Calculated properties

When monoclinic In1 Mg2 Nb2 Ti1 (Cm) (superlattice with 2/2 periodicity) is calculated with PBEsol, the cell volume per atom is 19 Å³ per atom. When trigonal Al1 Mg2 Y3 (P-3m1) is calculated with SevenNet-l3i5 (machine-learned potential), the cell volume per atom is 26 Å³ per atom. We ran PBEsol on tetragonal Ga1 Ge1 Sc2 Ti2 (P4/nmm) (superlattice with 2/2 periodicity) and found that its cell volume per atom is 18 Å³ per atom. When MgZnPb2Bi4 (P4/mmm) (1 + 1 superlattice) is calculated with PET-OMat-S (machine-learned potential), the cell volume per atom is 29 Å³ per atom. When trigonal C1 Nb2 (P-3m1) is calculated with rSCAN, the cell volume per atom is 14 Å³ per atom. When tetragonal ordered Ca3Si0.5Ge0.5O (P4/mmm) (superlattice with 2/2 periodicity) is calculated with AM05, the cell volume per atom is 20 Å³ per atom. When Hf4In (Immm) is calculated with PET-OMat-S (machine-learned potential), the cell volume per atom is 22 Å³ per atom. When hexagonal Fe3 Ir1 (P63/mmc) is calculated with PBEsol, the cell volume per atom is 11 Å³ per atom.